Formula & System & Functional & Remark & Ir 4f7/2 BE (vs. E$_F$, one-point calibration to experiment) [eV] & Binding energy offset of the iridium 4f7/2 photoemission peak from the substrate's own peak [eV] \\
\hline
Ir(111)-(2×2)-O (θ = 1/4, fcc sites) & surface Ir atom (bonded to 9 Ir, and to I of the adsorbate; 1.2 Å below the adsorbate-free surface's top heavy atom) beside intact adsorbed SiH2I2, coverage = 0.98/nm2 & RPBE ΔSCF on r²SCAN+rVV10 geometries & its lab check passed, but had no case like this; at best metastable, as a reacted form is lower & 60.41 & -0.40 \\